Within r2SCAN+rVV10, the etch step (*O)SiF3 + ClF3(g) → *OClF2 + SiF4(g) (ClF3 breaking the last Si-O back bond; once the site has reacted with 2 HF) on amorphous SiO2 with 4.1 F per nm² (at the Si that starts bonded to F at 1.56, F at 1.57, F at 1.57 and O at 1.60 Å, whose 1.60 Å bond breaks, 1.45 nm² cell) (remark: one edge is a state of the slab's back; one patch of a glass that a learned potential made; one site of one small amorphous model; the surface is metastable, as it has a lower form) is found to have an E$_{HOMO}$ (slab, before reaction, vs. vacuum) of -8.70 eV, a vacuum-referenced lowest unoccupied eigenvalue of the slab prior to the step of -2.14 eV and a slab HOMO energy vs. vacuum after reaction, with any gas-phase product removed of -7.90 eV.
The etch step (*N)SiF3 + H2O(g) → *NH + SiF3(OH)(g) (H2O breaking the last Si-N back bond; once the site has reacted with 2 HF) on NH$_{2}$/NH-terminated a-Si$_{3}$N$_{4}$ (4.3 NH$_{2}$ nm⁻², 4.3 NH nm⁻²) (Si site with initial Si-F bond lengths of 1.57, 1.58 and 1.59 Å and Si-N of 1.68 Å, cleavage of the 1.68 Å bond, 1.16 nm² surface cell) was studied in r2SCAN+rVV10 (remark: one patch of a glass that a learned potential made; one site of one small amorphous model; the reference surface relaxed to a lower form; the surface is metastable, as it has a lower form), where its E$_{HOMO}$ (slab, before reaction, vs. vacuum) equals -5.09 eV and its vacuum-referenced lowest unoccupied eigenvalue of the slab prior to the step equals -0.94 eV.